Calculations on zirconium nitride (ZrN) in Fm-3m, No. 225 (under a constant hydrostatic pressure of 8 GPa, in tension along [111], other stresses relaxed, stress and strain counted from the hydrostatic state) with r2SCAN yield an interatomic distance of the most elongated Zr-N neighbor pair at 0% strain in tension of 2.271 angstrom, an interatomic distance of the most elongated Zr-N neighbor pair at 1% strain in tension of 2.274 angstrom, an interatomic distance of the most elongated Zr-N neighbor pair at 2.5% strain in tension of 2.279 angstrom, an interatomic distance of the most elongated Zr-N neighbor pair at 5% strain in tension of 2.289 angstrom, an interatomic distance of the most elongated Zr-N neighbor pair at 7.5% strain in tension of 2.299 angstrom and an interatomic distance of the most elongated Zr-N neighbor pair at 10% strain in tension of 2.312 angstrom.